Calculated properties

## cubic trinickel silicide (Ni3Si) [#221], tin diffusion via vacancies, initial configuration Sn on Ni site plus V(Ni), ground-state pair has Sn shifted to the Si site
DFT-r2SCAN results
remark: not checked against measurements; the host rearranges differently round the pair and the lone vacancy
vacancy–solute binding energy, positive for attraction: 0.71 eV

## orthorhombic iridium monosilicide (IrSi) [#62], tin diffusion via vacancies, replacing silicon, paired with a silicon vacancy, b the shortest and c the longest axis
PBEsol on r²SCAN geometries results
remark: not checked against measurements
vacancy–solute binding energy, positive for attraction: 0.36 eV

## hexagonal vanadium aluminium carbide (V2AlC) [#194], molybdenum diffusion via vacancies, on the Al sublattice, in a pair with one Al vacancy
PBEsol on r²SCAN geometries results
remark: not checked against measurements
vacancy–solute binding energy, positive for attraction: -0.03 eV

## orthorhombic molybdenum hemicarbide (Mo2C) [#60], rhodium diffusion via vacancies, Mo-site substitution plus Mo vacancy, a < c < b cell convention
RPBE on r²SCAN geometries results
remark: not checked against measurements
vacancy–solute binding energy, positive for attraction: 0.42 eV

## hexagonal molybdenum monophosphide (MoP) [#187], sodium diffusion via vacancies, on the Mo sublattice, in a pair with one Mo vacancy
PBEsol on r²SCAN geometries results
remark: not checked against measurements; a structure wasn't relaxed in its final electronic state
vacancy–solute binding energy, positive for attraction: 0.19 eV

## cubic purple gold (AuAl2) [#225], iron diffusion via vacancies, on the Al sublattice, in a pair with one Al vacancy
optB86b-vdW on r²SCAN geometries results
remark: not checked against measurements
vacancy–solute binding energy, positive for attraction: 0.25 eV

## cubic rhodium aluminide (RhAl) [#221], tungsten diffusion via vacancies, on the Rh sublattice, in a pair with one Rh vacancy
RPBE on r²SCAN geometries results
remark: not checked against measurements
vacancy–solute binding energy, positive for attraction: -0.03 eV